Computed values

Li5Fe4Co2As6 (space group Pmm2, #25) / r²SCAN / magnetic moment: 0.00 μ_B/atom
Co2Sn2Ge (space group P-3m1, #164) / r²SCAN (remark: the magnetic order is undecided) / magnetic moment: 0.43 μ_B/atom
InNb3O6 (space group P1, #1) / r²SCAN / ρ: 5.89 g/cc / energy above the convex hull of competing phases: 121 meV atom⁻¹ / cohesion energy: 6.27 eV atom⁻¹
CuOsO3 (space group R-3c, #167) / HSE06 / largest atomic magnetic moment: 1.19 Bohr magnetons / magnetisation μ_0M: 0.00 T
RhRu2O6 (space group C2/m, #12) / r²SCAN / largest atomic magnetic moment: 0.67 Bohr magnetons / spin polarization ratio at the Fermi energy (absolute value): 7 % / ferromagnetic stabilization energy relative to the lowest competing magnetic order: -13 meV per magnetic atom
VMnIn2 (space group P4/mmm) / r²SCAN / largest atomic magnetic moment: 4.09 Bohr magnetons / magnetisation μ_0M: 0.00 T / spin polarization ratio at the Fermi energy (absolute value): 0.00 % / ferromagnetic stabilization energy relative to the lowest competing magnetic order: -172 meV per magnetic atom
Mo2PdCu (space group Pmma) / r²SCAN / average volume per atom: 14.5 Å^3/atom
InGe14As (space group F-43m, #216), (110) slab / r²SCAN / surface energy: 0.94 J m⁻²